Computed values

Compound	Symmetry	Theory	Remark	Result
Ni5Pd	P-62m	DFT (LDA)	doubtful: it includes the strain energy of another functional's geometry	ΔE_f 0.08 eV/atom
NbTa2CN2	P3m1	PET-OMat-S (machine-learned potential)	-	bulk modulus B_0 312 GPa